Computed values

Formula	Symmetry	Theory	Result
Zr7TcO16	P1	HSE	calculated band gap Eg 3.54 eV
Nb3Cr3N	Fd-3m	r²SCAN+rVV10	mass density 7.98 g/cm^3; E_hull (compound itself excluded from the hull) 100 meV atom⁻¹; cohesive energy 5.57 eV atom⁻¹; D(EF) 0.69 per eV per atom